First-principles data

compound	space group	method	remark	result
Cu2CaCl4	#111	PBEsol	-	volume 24.0 Å3/atom
Sc2Se2O6ClF	#6	LDA	doubtful: it includes the strain energy of another functional's geometry	formation energy from the elements -2.34 eV per atom